With PBE, we obtain for tetragonal K2Na2PBr in P4mm a lowest optical-branch frequency at the BZ center (negative for an imaginary mode) of 45.52 cm⁻¹.
With MACE-MPA-0 (machine-learned potential), we obtain for cubic K2CuMnF6 in Fm-3m a lowest optical-branch frequency at the BZ center (negative for an imaginary mode) of 30.40 cm⁻¹.
With PET-OMat-S (machine-learned potential), we obtain for t-zirconium dioxide (+3% [001] uniaxial strain) a lowest optical-branch frequency at the BZ center (negative for an imaginary mode) of 79.85 cm⁻¹.
Calculations on monoclinic Ga2AlAs3 in Cm with MACE-MPA-0 (machine-learned potential) yield a lowest optical-branch frequency at the BZ center (negative for an imaginary mode) of 56.83 cm⁻¹.